Calculated properties

DFT-r2SCAN predicts that the (010) surface of EuMo6S8 [P-1] (ending in half a plane of Eu over S) has an isotropic part of the surface stress tensor (positive for tension) of -1.5 N/m.
r2SCAN+U predicts that the (11-1) surface of Ge2MoO6 [C2/c] (ending in O over Ge) has an isotropic part of the surface stress tensor (positive for tension) of -0.5 N/m.
r2SCAN+U+rVV10 predicts that the (110) surface of CrF4 [C2/c] (ending in F over F, F, F, F and F) has an isotropic part of the surface stress tensor (positive for tension) of 0.0 N/m.
DFT-r2SCAN gives the (11-1) surface of Ba8Ni6N7 [C2/c] (ending in Ni (out of BaNi) over half a plane of Ba, Ba (out of BaNi) and N) an isotropic part of the surface stress tensor (positive for tension) of 0.6 N/m.
r2SCAN+rVV10 predicts that a (110) slab of In3AsSe2S [Pmn21, orthorhombic] (outermost layer S, subsurface InSe) has an isotropic part of the surface stress tensor (positive for tension) of 0.0 N/m.
DFT-r2SCAN predicts that a (110) slab of rock salt DyP (outermost layer a half-occupied layer of DyP, subsurface DyP) has an isotropic part of the surface stress tensor (positive for tension) of 0.6 N/m.
DFT-r2SCAN predicts that a (010) slab of Ta3O7F [Cmmm, orthorhombic] (outermost layer O, subsurface Ta) has an isotropic part of the surface stress tensor (positive for tension) of 3.0 N/m.
DFT-r2SCAN predicts that a (010) slab of GdP5 [P21/m, monoclinic] (outermost layer a half-occupied layer of GdP, subsurface P) has an isotropic part of the surface stress tensor (positive for tension) of 1.0 N/m.